ScHfCoZn [P4mm] was studied in DFT (PBEsol), where its bulk elastic modulus equals 116 GPa.

Within PET-OMat-S (machine-learned potential), tetragonal Ti<sub>2</sub>Cr [I4/mmm, #139] is found to have a bulk elastic modulus of 117 GPa.

monoclinic Sn<sub>6</sub>Si<sub>5</sub>C [Cm, #8] was studied in PET-OMat-S (machine-learned potential), where its bulk elastic modulus equals 59 GPa.

orthorhombic Ru<sub>3</sub>Co<sub>3</sub>Rh<sub>2</sub> [Pmm2, #25] was studied in MACE-MPA-0 (machine-learned potential), where its bulk elastic modulus equals 251 GPa.

Within r2SCAN meta-GGA, monoclinic RbTlIn<sub>2</sub>Cl<sub>4</sub> [P2/m, #10] is found to have a bulk elastic modulus of 21 GPa.

monoclinic Nb<sub>5</sub>Fe [C2/m, #12] was studied in DFT (PBEsol), where its bulk elastic modulus equals 196 GPa.

BeAg2SnTe4 [I-42m] was studied in DFT (PBEsol), where its bulk elastic modulus equals 49 GPa.

Within DFT (PBEsol), orthorhombic Cs<sub>2</sub>AsPS<sub>6</sub> [Imm2, #44] is found to have a bulk elastic modulus of 9 GPa.

Within PET-OMat-S (machine-learned potential), PtNiCu2 [I-4m2] is found to have a bulk elastic modulus of 181 GPa.

orthorhombic Pd<sub>6</sub>AgGa<sub>2</sub> [Fmmm, #69] was studied in MACE-MPA-0 (machine-learned potential), where its bulk elastic modulus equals 137 GPa.

rhombohedral InSbSeTe<sub>2</sub> [R-3m, #166] was studied in SevenNet-l3i5+D3(BJ) (machine-learned potential), where its bulk elastic modulus equals 39 GPa.

Within PET-OMat-S (machine-learned potential), monoclinic Ba<sub>3</sub>Pd<sub>2</sub>Zn<sub>4</sub> [C2/m, #12] is found to have a bulk elastic modulus of 34 GPa.

Within DFT (PBEsol), Sc3MnC3 [Cmcm] is found to have a bulk elastic modulus of 153 GPa.

Within DFT (PBEsol), orthorhombic Ba<sub>2</sub>MgBi<sub>2</sub> [Cmc2<sub>1</sub>, #36] is found to have a bulk elastic modulus of 29 GPa.

tetragonal NaLiMnI<sub>4</sub> [I-4, #82] was studied in PET-OMat-S (machine-learned potential), where its bulk elastic modulus equals 6 GPa.

Within SevenNet-l3i5 (machine-learned potential), orthorhombic La<sub>3</sub>Ag<sub>2</sub>NiGaSn<sub>2</sub> [Amm2, #38] is found to have a bulk elastic modulus of 53 GPa.